formula, symmetry, theory, remark, result
Ti₆AlP₂, "P6̄2m, hexagonal", r2SCAN meta-GGA, -, E_form -0.81 eV per atom
GdBiSe3, R3m, r2SCAN+rVV10, -, Gd spin moment magnitude (with SOC) 6.95 μ_B
Sc6Ir5Sn, Immm, r2SCAN meta-GGA, -, spectral width of the hyperbolic regime 0.00 eV; average interband contribution to Im(ε) in the 800–2500 nm range 59
Na₄HgP₂, "R3̄m, rhombohedral", r2SCAN+rVV10, -, incompressibility 27 GPa
CaLaCuZn, "F4̄3m, cubic", r2SCAN meta-GGA, -, CIELAB lightness L* 77; color coordinate a* -5; CIELAB b* 1; C* value in CIELAB color space 5
TiTaMn₂, "Fm3̄m, cubic", r2SCAN meta-GGA, -, interband contribution to ε2 at 3 eV 29; interband contribution to ε2 at 5 eV 21
LaRuAl, "Pnma, orthorhombic", r2SCAN meta-GGA, -, number of 3p electrons per aluminum atom in filled states 1.9; Al 3p-band center vs. EF (occupied states) -2.74 eV
Ag₆SeCl₁₂, "R3̄, rhombohedral", r2SCAN+rVV10, -, number of 4d electrons per silver atom in filled states 9.7; Ag 4d-band center vs. EF (occupied states) -2.67 eV; number of 4p electrons per selenium atom in filled states 3.0; number of 3p electrons per chlorine atom in filled states 5.4; Cl 3p-band center vs. EF (occupied states) -2.95 eV
RhPtZn₄, "C2/m, monoclinic", r2SCAN meta-GGA, -, interband contribution to ε2 at 3 eV 11; interband contribution to ε2 at 5 eV 7.4
Ag₆AtCl₅, "C2/m, monoclinic", r2SCAN meta-GGA, -, splitting of the top two valence bands 0.05 eV
Tl2U2Se5, Cmce, r2SCAN+rVV10, -, average volume per atom 27.8 A^3/atom
Ba₂ZnGa₃Ge₄, "P4̄m2, tetragonal", r2SCAN meta-GGA, -, number of 5p electrons per barium atom in filled states 5.9; Ba 5p-band center vs. EF (occupied states) -14.09 eV; number of 3d electrons per zinc atom in filled states 10; Zn 3d-band center vs. EF (occupied states) -7.68 eV; number of 4s electrons per gallium atom in filled states 1.2; Ga 4s-band center vs. EF (occupied states) -6.82 eV
CuPaSn₂S₅, "Cmc2₁, orthorhombic", r2SCAN+rVV10, -, ⟨V_Bader⟩(Cu) 13.5 Å^3; ⟨V_Bader⟩(Pa) 18.4 Å^3; ⟨V_Bader⟩(Sn) 23.9 Å^3; ⟨V_Bader⟩(S) 26.3 Å^3
Ti₅O₂, "C2/c, monoclinic", r2SCAN meta-GGA, -, C11 333 GPa; C12 108 GPa; C13 90.0 GPa; C22 293 GPa; C23 140 GPa; C33 289 GPa
Ni₂ZnSi₂, "P3̄m1, trigonal", r2SCAN meta-GGA, -, unscreened plasma energy of the conduction electrons 5.20 eV; energy of the lowest plasmon mode 18.80 eV; solar absorptivity of the opaque material 48 %; luminous transmittance of a 10 nm thick film 24 %; spectral width of the hyperbolic regime 0.00 eV; average interband contribution to Im(ε) in the 800–2500 nm range 14
YAu₃Al₇, "R3̄c, rhombohedral", r2SCAN meta-GGA, -, electric field gradient Vzz at Y 1.69 ×10²¹ V/m²; asymmetry parameter of the electric field gradient at Y 0.00
NbCo₄Ir, "F4̄3m, cubic", r2SCAN meta-GGA, "metallic, and in good metals electrons carry most of the heat", ratio of bulk to shear moduli (K/G) 2.64; longitudinal acoustic velocity 5.61 km s⁻¹; transverse sound velocity 2.82 km s⁻¹; average acoustic velocity 3.16 km s⁻¹; Debye temperature θD 406 K; minimum lattice contribution to the thermal conductivity 1.2 W/(m·K)
Cu12GaGe3, P4/mmm, r2SCAN meta-GGA, -, DOS(EF) 0.27 per eV per atom
PtPb₃Bi, "P4₂/mnm, tetragonal", r2SCAN+rVV10, -, spectral width of the hyperbolic regime 0.00 eV; average interband contribution to Im(ε) in the 800–2500 nm range 66
Sc₂Pd₅Ge, "Pbam, orthorhombic", r2SCAN meta-GGA, -, number of 4p electrons per germanium atom in filled states 3.0; Ge 4p-band center vs. EF (occupied states) -4.09 eV
Hf₂ZrPd₃, "P4/mmm, tetragonal", r2SCAN meta-GGA, -, Zr spin moment magnitude (with SOC) 0.33 μ_B; net spin magnetisation including spin-orbit coupling 0.46 μB per formula unit
Rb₂Cu₂Si₈O₁₉, "P2₁/m, monoclinic", r2SCAN meta-GGA, -, electron effective mass mn* (density of states) 23 mₑ; effective density of states in the conduction band at 300 K 2.7e+21 per cm³; energy separation to the next conduction band of the same spin 0.00 eV; effective hole mass for density of states calculations 24 mₑ; valence band effective density of states Nv at 300 K 3e+21 per cm³; VB1–VB2 splitting in the spin channel of the VBM 0.00 eV
WMo₂Cr, "P4/mmm, tetragonal", r2SCAN meta-GGA, -, magnetic moment per atom 0.06 μ_B/atom
Y2Ir4GaSi3, P-4m2, r2SCAN meta-GGA, -, incompressibility 187 GPa
Sr2NiHfS5, Cmc21, r2SCAN meta-GGA, -, me* along a 0.81 mₑ; me*[001] 3.0 mₑ; electron effective mass along [010] 9.7 mₑ
Pd₂Sn₃, "P6₃/mmc, hexagonal", r2SCAN meta-GGA, -, C11 137 GPa; C12 89.7 GPa; C13 68.4 GPa; C33 170 GPa; C44 39.0 GPa
ScNiRuZn, Pmmm, r2SCAN meta-GGA, -, mean Bader charge on scandium atoms 1.49 e; mean Bader charge on nickel atoms -0.57 e; mean Bader charge on ruthenium atoms -0.94 e; mean Bader charge on zinc atoms 0.03 e
Ba4SrAg5, P4/mmm, r2SCAN meta-GGA, -, ⟨V_Bader⟩(Ba) 30.2 Å^3; ⟨V_Bader⟩(Sr) 21.6 Å^3; ⟨V_Bader⟩(Ag) 37.7 Å^3
Ti₆ZnAs₂, "P6̄2m, hexagonal", r2SCAN meta-GGA, -, reflectance at 450 nm 49 %; reflectance at 550 nm 48 %; reflectance at 633 nm 55 %; reflectance at 650 nm 56 %
Mg₃B₇O₁₃S, "I4̄c2, tetragonal", r2SCAN meta-GGA, -, hole eff. mass (ab plane) 14 mₑ; mh* along c 4.1 mₑ
SmB6O8[B(OH)3](OH)5, P-1, r2SCAN+rVV10, -, ⟨V_Bader⟩(Sm) 14.7 Å^3; ⟨V_Bader⟩(H) 1.7 Å^3; ⟨V_Bader⟩(B) 1.3 Å^3; ⟨V_Bader⟩(O) 15.2 Å^3
Y₄RuRh₂, "I4/mmm, tetragonal", r2SCAN meta-GGA, -, unscreened plasma energy of the conduction electrons 4.33 eV; minimum unscreened plasma energy over polarizations 4.17 eV; energy of the lowest plasmon mode 11.04 eV; plasmonic FOM (−Re ε/Im ε) at 633 nm 0.12; solar absorptivity of the opaque material 42 %; luminous transmittance of a 10 nm thick film 34 %